## 3C-silicon carbide in F-43m, complex of N replacing C and a C vacancy (NC–VC), 3C polytype, charge 0, spin 1/2, about Cs symmetry, nucleus: C with 4 Si at 1.87 to 1.89 Å, 1.87 Å from the atom with the most spin, mean of 2 alike
r2SCAN on HSE06 geometries results
∫(ρ↑ − ρ↓) dV over the atom's Voronoi cell: 0.021 electrons

## monoclinic hafnium oxide, C interstitial (C(i)), charge +3, spin 1/2, about C1 symmetry, nucleus: Hf with 7 O at 2.03 to 2.23 Å and 1 C at 2.62 Å, 2.62 Å from the atom with the most spin
PBEsol on HSE06 geometries results
remark: this charge is never the stable one
∫(ρ↑ − ρ↓) dV over the atom's Voronoi cell: 0.009 electrons

## c-silicon, vanadium interstitial, charge 0, spin 5/2, about Td symmetry, nucleus: Si with 4 Si at 2.31 to 2.35 Å, 4.8 Å from the atom with the most spin, mean of 4 alike
r2SCAN on HSE06 geometries results
remark: the ground state is unsure
∫(ρ↑ − ρ↓) dV over the atom's Voronoi cell: 0.017 electrons

## monoclinic zirconia in P21/c, Cu replacing Zr (CuZr), charge +1, spin 1, about C1 symmetry, nucleus: Zr with 7 O at 2.04 to 2.36 Å, 2.36 Å from the atom with the most spin
r2SCAN on HSE06 geometries results
remark: a lower, rearranged state exists
∫(ρ↑ − ρ↓) dV over the atom's Voronoi cell: -0.018 electrons

## alpha-quartz silica, O vacancy (VO), charge -1, spin 1/2, about C1 symmetry, nucleus: Si with 3 O at 1.66 to 1.70 Å and 1 Si at 2.43 Å, 2.43 Å from the atom with the most spin
r2SCAN on HSE06 geometries results
remark: a lower, rearranged state exists
∫(ρ↑ − ρ↓) dV over the atom's Voronoi cell: 0.288 electrons

## zinc blende GeSi, complex of C replacing Si and a Si vacancy (CSi–VSi), an ordered alloy, charge +1, spin 1/2, about Cs symmetry, nucleus: Si with 4 Ge at 2.39 to 2.47 Å, 2.47 Å from the atom with the most spin, mean of 2 alike
HSE06 hybrid DFT results
remark: sensitive to the k-mesh
∫(ρ↑ − ρ↓) dV over the atom's Voronoi cell: 0.038 electrons
s-orbital spin population in the atom's PAW sphere: 0.002 electrons
l = 1 component of the spin population in the atom's PAW sphere: 0.009 electrons
Nd↑ − Nd↓ in the atom's PAW sphere: 0.002 electrons

## α-alumina in R-3c, complex of C replacing O and an O vacancy (CO–VO), charge -1, spin 1/2, about C1 symmetry, nucleus: C with 4 Al at 1.85 to 1.91 Å, part of the defect, 4.03 Å from the atom with the most spin
r2SCAN on HSE06 geometries results
∫(ρ↑ − ρ↓) dV over the atom's Voronoi cell: 0.200 electrons

## HfZrO4 in Pc, C on O's site, polar orthorhombic phase, Hf and Zr in alternate (001) planes, charge +1, spin 1/2, on the O site with 2 Hf and 2 Zr at a mean 2.19 Å, about C1 symmetry, nucleus: Hf with 6 O at 2.06 to 2.25 Å and 1 C at 2.36 Å, 2.36 Å from the atom with the most spin
PBEsol on HSE06 geometries results
remark: this charge is never the stable one
∫(ρ↑ − ρ↓) dV over the atom's Voronoi cell: 0.055 electrons

## beta-silicon nitride in P63/m, complex of antisite Si on the N sublattice and a N vacancy (SiN–VN), charge -1, spin 1/2, on the N site with 3 Si at a mean 1.74 Å and the N site with 3 Si at a mean 1.74 Å, about C1 symmetry, nucleus: Si with 2 N at 1.77 Å and 2 Si at 2.17 to 2.48 Å, 3.1 Å from the atom with the most spin
HSE06 hybrid DFT results
remark: this charge is never the stable one
∫(ρ↑ − ρ↓) dV over the atom's Voronoi cell: 0.072 electrons
s-orbital spin population in the atom's PAW sphere: 0.017 electrons
l = 1 component of the spin population in the atom's PAW sphere: 0.011 electrons
Nd↑ − Nd↓ in the atom's PAW sphere: 0.007 electrons

## sinoite (disilicon dinitride oxide), complex of C replacing N and a N vacancy (CN–VN), charge -1, spin 1/2, about C1 symmetry, nucleus: C with 3 Si at 1.76 Å, part of the defect, 3.06 Å from the atom with the most spin
r2SCAN on HSE06 geometries results
∫(ρ↑ − ρ↓) dV over the atom's Voronoi cell: -0.006 electrons

## zinc blende indium phosphide in F-43m, P self-interstitial (P(i)), charge 0, spin 1/2, about Cs symmetry, nucleus: In with 4 P at 2.52 to 2.57 Å, 4.12 Å from the atom with the most spin
r2SCAN on HSE06 geometries results
∫(ρ↑ − ρ↓) dV over the atom's Voronoi cell: 0.005 electrons

## cubic yttrium oxide, oxygen divacancy (VO–VO), charge +1, spin 1/2, about C2 symmetry, nucleus: Y with 5 O at 2.22 to 2.32 Å, 4.19 Å from the atom with the most spin, mean of 2 alike
PBEsol on HSE06 geometries results
∫(ρ↑ − ρ↓) dV over the atom's Voronoi cell: 0.110 electrons